compound; space group; case; theory; remark; result
In6S2SeTe3; -; nanosheet; WC; doubtful; electron affinity (EA) 4.12 eV
ordered CdBr1.5Cl0.5; -; nanosheet; r²SCAN; -; electron affinity (EA) 3.68 eV
ordered PbS0.5Se0.5(11-20); R-3m, no. 166; 8.5 Å thin film; GGA-PBEsol; -; γ_surf 0.36 J/m²
magnesium silicon nitride; -; thin (110)-oriented layer, roughly 10 angstroms thick, using the ordered phase's crystallographic axes, outermost magnesium atoms replaced by beryllium; HSE06@PBE; -; theoretical E_g (direct) 4.274 eV
ordered Ge0.5Si0.5P(010); Cm, no. 8; 6.9 Å thin film; DFT-LDA; -; electron affinity (EA) 4.78 eV
ordered ZnTe0.5S0.25Se0.25; Amm2, no. 38; -; GGA-PBEsol; -; "density 5.377 g/cm3; mean nearest-neighbour distance 2.446 Å; length of lattice vector a 4.099 Å; unit-cell edge length b 8.202 Å; c lattice constant 11.53 Å; mean interatomic distance between sulfur and its 4 nearest neighbouring atoms 2.387 Å"
Ir2La; Fd-3m, no. 227; -; GGA-PBEsol; -; density of electronic states g(E) within roughly 0.4 eV on either side of the Fermi level 0.691 states/eV per atom
ordered Sc0.25In0.25Al0.5N; Pm, no. 6; -; GGA-PBE; -; "density 4.396 g/cm3; mean nearest-neighbour distance 1.957 Å; length of lattice vector a 5.199 Å; unit-cell edge length b 3.314 Å; c lattice constant 5.914 Å; conventional unit-cell parameter β 90.15 degrees"
Sr2Pb3; P4/mbm; (100) surface, 8.4 Å film; MACE-MPA-0 (machine-learned potential); -; γ_surf 0.46 J/m²
ordered In0.5Ga0.5S0.5Se0.5; -; nanosheet; HSE; doubtful; IP 6.60 eV
PdPtSi2; Pmc21, no. 26; at a (010) biaxial strain of +2.4%, indices referred to the ordered structure's axes; GGA-PBEsol; -; density of electronic states g(E) within roughly 0.4 eV on either side of the Fermi level 0.240 states/eV per atom
O3-LiMoO2(11-20); -; 8.3 Å thin film; PET-MAD-S 1.6 (machine-learned potential); -; γ_surf 1.51 J/m²